{"compound": "gaseous AlF2(NMe2)", "method": "HSE06-D3(BJ)//r2SCAN+rVV10", "remark": "only r2SCAN+rVV10 has a lab check's verdict", "ΔE_dim per dimer, negative when the dimer is bound [eV]": -2.99}